Calculated properties

Q: What does HSE06 give for the H–Sc complex (H_i–Sc_Hf) in polar orthorhombic HfO2 in Pca21 (charge -1, spin 1/2, about C1 symmetry, nucleus: Sc with 7 O at 2.11 to 2.31 Å and 1 H at 2.39 Å, part of the defect, 2.39 Å from the atom with the most spin) (remark: this charge is never the stable one; the electron may be partly the host's own)?
A: The net spin on the atom (in its Voronoi cell) is 0.003 electrons and the net d spin on the atom (in its PAW sphere) is 0.003 electrons.

Q: What does HSE06 give for As on Si's site next to Mg on Si's site in 4H-SiC in P63mc (4H polytype, charge +1, spin 1, on the hexagonal site of Si and the quasi-cubic site of Si, about Cs symmetry, nucleus: Si with 4 C at 1.86 to 1.90 Å, 1.86 Å from the atom with the most spin)?
A: The net spin on the atom (in its Voronoi cell) is 0.003 electrons, the net s spin on the atom (in its PAW sphere) is -0.003 electrons, the net p spin on the atom (in its PAW sphere) is -0.008 electrons and the net d spin on the atom (in its PAW sphere) is 0.011 electrons.